DFT results

rev-vdW-DF2 predicts that the reaction CH3CHO* → CH3CO* + H* on W(110) (remark: not checked against measurements) has an energy change of the surface reaction, each species adsorbed on its own of -0.69 eV.
PBE0-D3(BJ)//ωB97X-D3(BJ) gives the gas-phase ion-pair formation e⁻ + AlMe(NCO) → AlMe⁺ + NCO⁻ + e⁻ (remark: not checked against measurements) a thermochemical threshold at 0 K of 8.11 eV.
harmonic transition-state theory on rev-vdW-DF2 gives the decomposition of adsorbed Ru(tmm)(CO)2 to adsorbed Ru(CO)2 and adsorbed trimethylenemethane on Ru(0001) (tmm: trimethylenemethane) (remark: this method missed its lab check on barriers; the saddle has no imaginary mode on a rigid slab) a log₁₀ of the forward rate constant k_f (s⁻¹) at 200 °C of 7.5, a log₁₀ of the forward rate constant k_f (s⁻¹) at 300 °C of 8.4, a log₁₀ of the forward rate constant k_f (s⁻¹) at 400 °C of 9.1 and a log10(k_rev/s⁻¹) at 300 °C, per site at unit coverages of 5.0.
rev-vdW-DF2 gives Al(N(CH3)2) on the Al/Rh-terminated RhAl(110) surface a nearest surface Rh distance from adsorbate Al of 2.44 Å, a shortest Al-Al bond length at the adsorbate/surface interface of 2.88 Å, a length of the Al–N bond in the adsorbed state of 1.78 Å and a length of the C–N bond in the adsorbed state of 1.45 Å.
HSE06 on r²SCAN geometries gives an In atom (bonded to 5 O; 3.58 Å from the defect) at interstitial H (charge +1; as a hydroxyl; nearest metals Zn at 2.4 Å, Zn at 2.5 Å, Zn at 2.6 Å, In at 2.8 Å and In at 3.6 Å) in amorphous In-Ga-Zn oxide (In:Ga:Zn = 4:2:3) (remark: such values missed their lab check, which had only other elements; a learned potential made the glass; includes a lasting rearrangement of the glass; the sign means little, as η is near 1) a ¹¹⁵In C_Q of 147 MHz.
RPBE predicts that rutile-type iridium dioxide (remark: not checked against measurements) has a squared Drude plasma frequency (ħω_p)² along a of 16.0 eV² and a ħ²ω_p² (Drude, E ∥ c) of 9.19 eV².
transition-state theory on rev-vdW-DF2//r²SCAN+rVV10 predicts that the reaction HfCl4 → HfCl3* + Cl* at a full inhibitor layer of butanal (bound by butanal → C4H7O* + ½ H2; 5.6 per nm²), less one molecule per cell, on clean (100)-oriented TiN surface (1.78 nm² supercell, gas pressure 10 Pa) (remark: not checked against measurements; from a constrained structure, not a true saddle; other bonds change too; the product can fall back, so it assumes a further step that takes 1 s; with estimated vibrations) has a base-10 logarithm of the per-site net rate in s⁻¹ at 150 °C, assuming no competing reactions of 0.2, a base-10 logarithm of the per-site net rate in s⁻¹ at 250 °C, assuming no competing reactions of -0.7 and a base-10 logarithm of the per-site net rate in s⁻¹ at 350 °C, assuming no competing reactions of -2.6.
PBEsol on rescaled r²SCAN geometries gives a free-standing 0.52 nm thick (100) film of TaAs in I41md (3 atomic layers, 300 K, current along [010]) (remark: not checked against measurements) a ballistic Landauer conductance per unit width at μ − E_F = -0.2 eV of 3.70 G₀/nm, a ballistic Landauer conductance per unit width at μ − E_F = -0.1 eV of 4.22 G₀/nm, a ballistic Landauer conductance per unit width at μ − E_F = +0.1 eV of 3.00 G₀/nm and a ballistic Landauer conductance per unit width at μ − E_F = +0.2 eV of 2.07 G₀/nm.
ωB97M-V/SMD//B3LYP-D4 gives H2O2 + Si(OH)3(OSiF(OH)2) → SiF(OH)2(OOH) + Si(OH)4 (in water) (non-ionized species at 1 mol·L⁻¹ in pure water, solvent not modeled explicitly) (remark: checked against only a few measurements) a change in Gibbs energy on reaction at 25 °C of 32.0 kJ mol⁻¹ and an electronic reaction energy of 36.3 kJ mol⁻¹.
rev-vdW-DF2 predicts that CH3CHCH2(ads) on CoSi2(111) with Si termination (remark: this method missed its lab check on binding energies) has a free energy of adsorption with harmonic vibrational contributions at 200 °C and 10 Pa of 0.68 eV, a free energy of adsorption with harmonic vibrational contributions at 300 °C and 10 Pa of 0.95 eV and a free energy of adsorption with harmonic vibrational contributions at 400 °C and 10 Pa of 1.22 eV.
HSE06 on r²SCAN geometries gives SiGe (F-43m) with a substitutional nitrogen concentration of 1.5×10²¹ cm⁻³ (6.25% of the germanium sublattice) (non-SOC calculation, atomically ordered alloy, regular array of charge-neutral dopants, local symmetry 3m, undoped lattice constants from r2SCAN) (remark: not checked against measurements) a calculated host bandgap before doping of 1.091 eV.
r²SCAN+rVV10 gives a 5-layer stack of BN in Ab Bc Ca Ac Cb stacking (atomic planes listed from the bottom, A/B/C for anions and a/b/c for cations) a van der Waals gap between the facing atomic planes of layers 1 and 2 from the bottom of 3.277 Å, a van der Waals gap between the facing atomic planes of layers 2 and 3 from the bottom of 3.265 Å, a van der Waals gap between the facing atomic planes of layers 3 and 4 from the bottom of 3.273 Å and a van der Waals gap between the facing atomic planes of layers 4 and 5 from the bottom of 3.275 Å.
RPBE//rev-vdW-DF2 predicts that the fragmentation of surface-bound CH3C into surface-bound CH3 and a carbon adatom on the (001) face of beta-Mo2N terminated by molybdenum and nitrogen has an intrinsic activation energy of the surface step, from the adsorbed reactant of 0.77 eV.
DFT (LDA) predicts that polar orthorhombic ZrO2 (space group 29) with cation-site Sc at 6.25% and compensating O vacancies on 1.56% of the O sublattice ((001) thin film under +2% biaxial strain, one quasirandom Zr30Sc2O63 supercell) (remark: not checked against measurements) has a mean static relative permittivity at constant strain of 26.4, a static relative permittivity ε_r along the film normal at constant strain of 27.5, a ⟨ε_∞⟩ of 5.44, a long-axis (a) static dielectric constant, strain-clamped of 22.5, a static dielectric constant along b at fixed strain of 29.2 and a static dielectric constant parallel to the polarization axis c at constant strain of 27.5.
ωB97M-V//ωB97X-D3(BJ) gives gaseous V(OiPr)2⁻ (triplet, anion of: diisopropoxovanadium) an electronic spin-state splitting E_quintet − E_triplet of 0.50 eV.
rev-vdW-DF2//r²SCAN+rVV10 gives the reaction N-HfCl3* + NH3 → N-HfCl2(NH2)* + HCl (co-reactant's ligand exchange; following N-H* + HfCl4 → N-HfCl3* + HCl; the grafted Hf is bonded to one N and three NH2 of the surface) on β-Si3N4(0001) with 6.0 NH2 and 6.0 NH per nm² (1.50 nm² cell) (remark: r2SCAN+rVV10 missed its lab check on barriers) an activation barrier relative to the adsorbed state of 1.38 eV, a relative energy of the transition state (zero = separated reactants) of 0.88 eV, a reverse barrier from an intermediate of 1.07 eV and an effective energy barrier including the desorption step (largest climb from any state to any later state) of 1.65 eV.
ωB97X-D3(BJ) gives gaseous Ge(CH2SiMe3)Cl3⁺ (doublet, cation of: trichloro(trimethylsilylmethyl)germane) a largest Cl–Ge–Cl bond angle of 112 °.
r²SCAN+rVV10 gives an m-HfO2 (111) slab in vacuum (P21/c, 5 cation layers) (4 HF(ads) per side per cell, cell area 49 Å²) (remark: not checked against measurements) a cation interlayer distance d_1,2, counted from the surface and averaged over the two sides of the slab of 2.811 Å and a cation interlayer distance d_2,3, counted from the surface and averaged over the two sides of the slab of 2.815 Å.
ωB97M-V//ωB97X-D3(BJ) predicts that the gas-phase dissociation Te(vinyl)⁻ → Te⁻ + C2H3 (remark: not checked against measurements) has a ΔE_diss(0 K) of 2.64 eV.
LAK ΔSCF on r²SCAN geometries gives an O atom (of a hydroxyl; neighbours Zn at 2.01 Å (which has 4 O), Zn at 2.09 Å (4 O), Zn at 2.18 Å (4 O); H at 0.969 Å; 0.97 Å from the defect) at interstitial H (charge +1; as a hydroxyl; nearest metals Zn at 2.6 Å, Zn at 2.7 Å, Zn at 2.8 Å, Zn at 3.0 Å and Zn at 3.0 Å) in amorphous Ga-Zn oxide (Ga:Zn = 1:5) (remark: a learned potential made the glass; includes a lasting rearrangement of the glass; without the cell's charged background, about 0.2 eV higher per unit of positive charge) an O 1s core-level binding energy shift relative to the O average in the defect-free film of 1.72 eV.
ωB97M-V//ωB97X-D3(BJ) predicts that the Si(CF3)F⁺ + F + 2e⁻ channel in electron ionization of gaseous Si(CF3)F2 (remark: not checked against measurements) has a thermochemical threshold at 0 K of 14.53 eV.
DFT-PBEsol gives Na on Zn's site in wurtzite ZnO in P63mc (charge -1) a d(Na–O) for the 3 closest O atoms of 2.16 Å, a spring constant along the Na–O axis for each of the 3 nearest O atoms of 3.9 eV/Å², a Na–O distance (4th nearest O atom) of 2.19 Å and a k_stretch(Na–O) for the 4th nearest O of 3.3 eV/Å².
LAK on r²SCAN geometries predicts that an O atom (bonded to 4 In at 2.12 to 2.22 Å) in amorphous indium-gallium oxide (3:1 In:Ga) (defect-free, melt-quenched sample 3) (remark: such values missed their lab check; a learned potential made the glass; the sign means little, as η is near 1) has a C_Q(¹⁷O) of 2.36 MHz.
DFT (r2SCAN) gives Na_i in Si-rich a-SiN:H with 13 at.% H (q = 0, mean over supercells) (remark: not checked against measurements; the glass is a bond-switching model; charge or spin leaves the guest in some cells; a lower path may be missing) an energy barrier to migrate 10 Å from the most stable site of 2.47 eV.